formula  case  method  remark  E_b (positive if bound) vs. interstitial H 6.0 Å into amorphous InGaZnO4, E_F at the valence band maximum of amorphous InGaZnO4 [eV]
iron on the gallium site with added hydrogen near the interface of a-SiO2 on a-InGaZnO4  2.6 Å into the amorphous InGaZnO4 from interface 1  r2SCAN  one site in one model; includes a wider rearrangement of the stack; not checked against measurements  0.08